First-principles data

1. ordered GaAs$_{0.25}$Sb$_{0.75}$ in P3m1: vdW-DF-cx (remark: doubtful: it includes the strain energy of another functional's geometry) formation energy -0.1 eV per atom
2. MgYLu$_2$O in P4/mmm, with the lattice vectors of MgYSc$_2$O: HSEsol computed band gap 0.0 eV